Calculated properties

Compound & Symmetry & Method & Volume [Å³/atom] \\
\hline
orthorhombic NaLiBeF$_{4}$ & Cmcm & r2SCAN & 10.3 \\
orthorhombic Cd$_{3}$InGa$_{2}$As$_{3}$S$_{3}$ & Pmm2 & r2SCAN & 24.9 \\